First-principles data

Task: estimate the DFT-LDA result for polar orthorhombic (Pca21) HfO2 with Ca on 3.12% of the cation sites and compensating vacancies on 1.56% of the O sites ((001) film at -2% biaxial strain, one quasi-random Hf31CaO63 cell) (remark: not checked against measurements).
Answer: mean static dielectric constant at fixed strain 19.9, ε⊥ (static, normal to the film plane, fixed strain) 21.0, mean high-frequency relative permittivity 5.11, static k value along the long a-axis at fixed strain 17.7, static dielectric constant along b at fixed strain 20.9 and static dielectric constant parallel to the polarization axis c at constant strain 21.0

Task: estimate the DFT (PBEsol) result for tetragonal (P42/nmc) Hf0.75Zr0.25O2 with uncompensated vacancies on 4.69% of the O sites (stress-free, one quasi-random Hf24Zr8O61 cell) (remark: the same calculation in r2SCAN+rVV10 missed its lab check; functionals disagree widely).
Answer: mean static dielectric constant at fixed strain 81.6, minimum principal static dielectric constant (clamped, constant strain) 19.1, middle principal static relative permittivity at fixed strain 102.8 and highest principal static k value at fixed strain 122.9

Q: What does r2SCAN+rVV10 with PBEsol's Born charges and ε∞ give for (W, N) co-doped rutile TiO2 with 1 W replacing Ti and 2 N replacing O in 8 formula units (energetically preferred among the configurations studied, no residual stress, space group No. 8 (Cm), a ≤ b (ideal rutile host axes), monodomain at 0 K with strain held fixed) (remark: this method missed its lab check; the cell is polar, so this may be a frozen ferroelectric's response; undoped rutile TiO2 comes out much too soft)?
A: The average static dielectric constant is 206, the static dielectric constant ε0 in the a direction is 212, the b-axis static dielectric constant is 212 and the εc(0) is 192.

Task: estimate the r2SCAN+rVV10 with PBEsol's Born charges and ε∞ result for perovskite-type CaTiO3 in which tin replaces 1 of the titanium atoms in 8 formula units (stress-free, space group P1, pseudocubic axes a ≤ b ≤ c, single domain at 0 K and fixed strain) (remark: this method missed its lab check; functionals disagree on how polar it is; the cell is polar, so this may be a frozen ferroelectric's response; r2SCAN+rVV10 overestimates undoped CaTiO3's permittivity).
Answer: average static dielectric constant 195, static dielectric constant ε0 in the a direction 212, b-axis static dielectric constant 205 and εc(0) 167

Q: What does r2SCAN+rVV10 give for Ca-substituted polar orthorhombic HfO2 with Ca on 6.25% of cation sites and 3.12% of the O sites vacant to compensate it ((111) film, in-plane biaxial strain 0%, a single quasi-random Hf30Ca2O62 configuration) (remark: not checked against measurements)?
A: The mean static dielectric constant at fixed strain is 20.7, the ε⊥ (static, normal to the film plane, fixed strain) is 21.2, the mean high-frequency relative permittivity is 4.61, the static k value along the long a-axis at fixed strain is 18.7, the static dielectric constant along b at fixed strain is 21.4 and the static dielectric constant parallel to the polarization axis c at constant strain is 22.0.

Task: estimate the DFT-LDA result for anatase TiO2 with 1 Ga for Ti and 1 interstitial H in 8 formula units (lowest arrangement found, stress-free, space group P1, the ideal anatase cell's axes a ≤ b, single domain at 0 K and fixed strain) (remark: the same calculation in r2SCAN+rVV10 missed its lab check).
Answer: average static dielectric constant 36.9, static dielectric constant ε0 in the a direction 42.9, b-axis static dielectric constant 45.0 and εc(0) 22.8

Q: What does DFT-LDA give for perovskite-type CaTiO3 with 2 Y and 1 vacancy, both on the Ca sublattice, per 8 formula units (most stable configuration found, fully relaxed, Pm symmetry, pseudocubic a ≤ b ≤ c, clamped single-domain values at 0 K) (remark: the same calculation in r2SCAN+rVV10 missed its lab check; the perovskite cell's tilts and polarity may come from its cation order; the cell is polar, so this may be a frozen ferroelectric's response; r2SCAN+rVV10 overestimates undoped CaTiO3's permittivity)?
A: The average static dielectric constant is 82.9, the static dielectric constant ε0 in the a direction is 103, the b-axis static dielectric constant is 82.4 and the εc(0) is 63.4.

Q: What does HSE06 hybrid DFT give for ZrO2 in the tetragonal P42/nmc structure with Al replacing 6.25% of the cations and F replacing 3.12% of the anions (unstressed, disorder represented by a single Zr30Al2O62F2 quasirandom cell) (remark: the same calculation in r2SCAN+rVV10 missed its lab check)?
A: The mean static dielectric constant at fixed strain is 40.4, the minimum principal static dielectric constant (clamped, constant strain) is 19.2, the middle principal static relative permittivity at fixed strain is 49.2 and the highest principal static k value at fixed strain is 52.9.

Task: estimate the DFT-LDA result for monoclinic P21/c HfO2 (lattice-matched to the polar phase's (101) plane under +2% biaxial strain, in its own preferred orientation by energy) (remark: not checked against measurements).
Answer: mean static dielectric constant at fixed strain 17.7, static permittivity normal to the film (at fixed strain, with its long axis at about 45° to the film's normal, its twofold axis in the film's plane and the normal within its obtuse angle) 19.6, mean high-frequency relative permittivity 5.14, minimum principal static dielectric constant (clamped, constant strain) 15.3, middle principal static relative permittivity at fixed strain 17.5 and highest principal static k value at fixed strain 20.2

Q: What does r2SCAN+rVV10 give for polar orthorhombic (Pca21) ZrO2 with Ce on 3.12% of the cation sites (stress-free, one quasi-random Zr31CeO64 cell)?
A: The mean static dielectric constant at fixed strain is 25.7, the static k value along the long a-axis at fixed strain is 21.9, the static dielectric constant along b at fixed strain is 27.4 and the static dielectric constant parallel to the polarization axis c at constant strain is 27.7.

Q: What does DFT-LDA give for polar orthorhombic (Pca21) Hf0.5Zr0.5O2 with Ge on 6.25% of the cation sites ((001) film at +1% biaxial strain, one quasi-random Hf15Zr15Ge2O64 cell) (remark: not checked against measurements)?
A: The mean static dielectric constant at fixed strain is 24.9, the ε⊥ (static, normal to the film plane, fixed strain) is 26.3, the mean high-frequency relative permittivity is 5.28, the static k value along the long a-axis at fixed strain is 20.1, the static dielectric constant along b at fixed strain is 28.2 and the static dielectric constant parallel to the polarization axis c at constant strain is 26.3.

Q: What does r2SCAN+rVV10 give for polar orthorhombic HfO2 (Pca2₁) with N on 3.12% of anion sites, charge-compensated by vacancies on 1.56% of O sites (Hf32O61N2 periodic cell, no epitaxial constraint, relaxed lattice)?
A: The mean static dielectric constant at fixed strain is 20.8, the static k value along the long a-axis at fixed strain is 18.8, the static dielectric constant along b at fixed strain is 21.9 and the static dielectric constant parallel to the polarization axis c at constant strain is 21.6.

Q: What does r2SCAN+rVV10 give for the tetragonal (P42/nmc) phase of Hf0.5Zr0.5O2 doped with Sc on 12.5% of cation sites, with 3.12% of the O sites vacant for charge compensation (coherent with the (001) plane of the polar phase at -2% biaxial strain, in its own most stable orientation, one SQS supercell (Hf14Zr14Sc4O62)) (remark: this method missed its lab check)?
A: The mean static dielectric constant at fixed strain is 38.3, the mechanically clamped static dielectric constant in the film's thickness direction, with the fourfold axis in that direction is 19.7, the minimum principal static dielectric constant (clamped, constant strain) is 19.7, the middle principal static relative permittivity at fixed strain is 41.0 and the highest principal static k value at fixed strain is 54.1.

Task: estimate the DFT-LDA result for anatase TiO2 co-doped with 1 In on Ti and 1 F on O sites per 8 formula units (lowest arrangement found, stress-free, space group Cmm2, the ideal anatase cell's axes a ≤ b, single domain at 0 K and fixed strain) (remark: the same calculation in r2SCAN+rVV10 missed its lab check).
Answer: average static dielectric constant 40.8, static dielectric constant ε0 in the a direction 38.0, b-axis static dielectric constant 61.1 and εc(0) 23.2

Q: What does r2SCAN+rVV10 give for polar orthorhombic (Pca21) ZrO2 with Y on 6.25% of the cation sites and compensating vacancies on 1.56% of the O sites (stress-free, one quasi-random Zr30Y2O63 cell)?
A: The mean static dielectric constant at fixed strain is 25.3, the mean high-frequency relative permittivity is 4.97, the static k value along the long a-axis at fixed strain is 21.2, the static dielectric constant along b at fixed strain is 26.3 and the static dielectric constant parallel to the polarization axis c at constant strain is 28.3.

Task: estimate the r2SCAN+rVV10 result for tetragonal (P42/nmc) HfO2 with In on 12.5% of the cation sites and Nb on 12.5% of the cation sites (stress-free, one quasi-random Hf24In4Nb4O64 cell) (remark: this method missed its lab check; the tetragonal cell is distorted, and is tetragonal only on average).
Answer: mean static dielectric constant at fixed strain 43.3, minimum principal static dielectric constant (clamped, constant strain) 18.2, middle principal static relative permittivity at fixed strain 50.5 and highest principal static k value at fixed strain 61.2